{"compound": "Sc4Te3Se", "space_group": "Cmmm", "system": "Imma order with 42% unlike pairs", "method": "PET-MAD-S 1.6 (machine-learned potential)", "speed of sound (shear waves, polycrystal) [km s⁻¹]": 2.462, "θD from elastic constants [K]": 283.1}